First-principles data

1. amorphous HfO₂ surface bearing 6.7 OH groups per nm², reaction O-H* + HfCpCl3 → O-Hf(C5H5)Cl2* + HCl (HfCpCl3 = trichloro(cyclopentadienyl)hafnium) at a full inhibitor layer of (dimethylamino)trimethylsilane (bound by SiMe3(NMe2) + H* → SiC3H9* + C2H7N; 2.5 per nm²), 1.19 nm² cell, gas at 10 Pa: transition-state theory on rev-vdW-DF2//r2SCAN+rVV10 (remark: not checked against measurements; from a constrained structure, not a true saddle; one patch of a glass that a learned potential made; with estimated vibrations) Arrhenius activation energy E_a with the adsorbed state as initial state, T = 250 °C 1.55 eV, log10 of the reaction probability at 250 °C -16.6
2. bare TiN(100) surface, dicarbonyl(cyclopentadienyl)(ethyl)ruthenium adsorbed on a full inhibitor layer of bis(dimethylamino)dimethylsilane (bound by SiMe2(NMe2)2 → SiC4H12N* + C2H6N*; 1.1 per nm²), 1.78 nm² cell: rev-vdW-DF2//r2SCAN+rVV10 (remark: not checked against measurements; its electronic state is in doubt) non-dissociative adsorption energy (negative if bound) -0.66 eV
3. W(110) (clean surface), tetrakis(dimethylamido)hafnium adsorbed on a full inhibitor layer of (dimethylamino)dimethyl(3,3,3-trifluoropropyl)silane (bound by SiMe2(C2H4CF3)(NMe2) → SiC6H13NF3* + CH3*; 1.3 per nm²), less one molecule per cell,, 1.48 nm² cell: optB88-vdW//r2SCAN+rVV10 (remark: not checked against measurements) non-dissociative adsorption energy (negative if bound) -2.51 eV
4. amorphous Al₂O₃ surface bearing 7.2 OH groups per nm², reaction O-H* + MoO2(acac)2 → O-MoO2(acac)* + Hacac (MoO2(acac)2 = bis(acetylacetonato)dioxomolybdenum) at a full inhibitor layer of bis(dimethylamino)dimethylsilane (bound by SiMe2(NMe2)2 + H* → SiC4H12N* + C2H7N; 1.8 per nm²), 1.11 nm² cell, gas at 10 Pa: transition-state theory on ωB97M-V//r2SCAN+rVV10 (remark: not checked against measurements; a higher saddle may lie on the way; an unconfirmed saddle; crowded by its periodic images; one patch of a glass that a learned potential made; the slab has a lower form; with estimated vibrations) Arrhenius activation energy E_a with the adsorbed state as initial state, T = 250 °C 0.78 eV, log10 of the rate constant from the adsorbed state in s⁻¹ at 250 °C 2.6